* the reaction Ru(C2H5)Cp(CO)2* + O* → Ru(C2H5)(CO)2* + cyclo[CH(O)CHCHCHCH]* on Ru(10-15): optB88-vdW//rev-vdW-DF2 (remark: this method puts whole depositions too far uphill) reaction energy (each species adsorbed separately) -0.44 eV
* the reaction CH3NC* → CH2NC* + H* on Mo(111): r²SCAN+rVV10//rev-vdW-DF2 (remark: not checked against measurements) reaction energy (each species adsorbed separately) -0.15 eV